When the (001) surface plane of monoclinic ordered PtSn0.5Si0.5 (space group P2_1/m) is calculated with PBEsol, the surface energy is 0.86 J m-2.

We ran r²SCAN on orthorhombic BaSrTa2O7 (space group Immm) and found that its B0 is 132 GPa.

We ran r²SCAN on HfZrBeGe3Se (space group P4/nmm) and found that its volume is 17.1 Å^3/atom.

We ran r²SCAN+rVV10 on a neutral As vacancy in monoclinic RuAsSe (space group P2_1/c) (As-rich) and found that its formation energy is 3.38 eV.